Computed values

Within rev-vdW-DF2, Ru(dmpd)2 adsorbed on Ru(0001) precovered with 1.3 dmpd per nm² (1.59 nm² cell, dmpd: 2,4-dimethylpentadienyl) is found to have a total net Bader charge summed over the adsorbate atoms of -0.30 e, a work function change upon adsorption, ΔΦ of -0.25 eV and a maximum harmonic vibrational wavenumber of the adsorbate of 3109 cm-1.